Simulation summary

transition-state theory on HSE06-D3(BJ)//r2SCAN+rVV10 gives the reaction O-H* + SiCl4 → O-SiCl3* + HCl (first ligand exchange) on amorphous SiO$_{2}$ surface bearing 4.1 OH groups per nm² (A = 1.45 nm² per surface cell) (remark: r2SCAN+rVV10 missed its lab check on barriers; one patch of a glass that a learned potential made) a log10 of the rate constant in s⁻¹ from the adsorbed state at 300 °C of 0.0 and a log10 of the rate constant in s⁻¹ from the adsorbed state at 400 °C of 1.6.

transition-state theory on r2SCAN+rVV10 predicts that the etch step (*Si)(*SiH)SiF2 + HF(g) + HF(g) → (*SiH)SiF3 + *SiH + HF(g) (HF breaking the Si-Si back bond, with a second HF as the proton's relay; once the site has reacted with 1 HF) on Si(110) with a monolayer of H (one on each outermost Si atom) (simulation cell of 1.25 nm²) (remark: this method missed its lab check on barriers; a higher saddle may lie on the way) has a log10 of the rate constant in s⁻¹ for reaction from the adsorbed state at 25 °C of -8.4, a log10 of the rate constant in s⁻¹ for reaction from the adsorbed state at 250 °C of 0.5 and a log10 of the rate constant in s⁻¹ for reaction from the adsorbed state at 600 °C of 5.2.

transition-state theory on RPBE//r2SCAN+rVV10 gives the reaction SiH3* → SiH2* + H* (decomposition of an adsorbed fragment; the group's H moves to a surface Si atom that is three or more bonds from its site, and its Si atom bonds to a surface Si atom that is two bonds from its site) at the two atoms of one dimer (Ge-SiH3 and Ge-H) on Si(001)-(2×1), bare except at the reaction site (A = 2.36 nm² per surface cell) (remark: r2SCAN+rVV10 missed its lab check on barriers; a bare dimer is flat rather than buckled in some state; a lower path may exist; a spin crossing wasn't calculated) a log10 of the rate constant in s⁻¹ at 400 °C of 5.1, a log10 of the rate constant in s⁻¹ at 600 °C of 6.8, a log10 of the rate constant in s⁻¹ at 800 °C of 7.9 and a log10 of the rate constant in s⁻¹ at 1000 °C of 8.6.